First-principles data

When melt-quenched amorphous zirconium titanium aluminum hafnium oxide (Zr₀.₇₁Ti₀.₁₄Al₀.₀₉Hf₀.₀₆O₁.₉₅₅) is calculated with r2SCAN+rVV10 (remark: a learned potential made the glass), the high-frequency dielectric constant ε∞ is 4.75 and the ε_static is 25.2.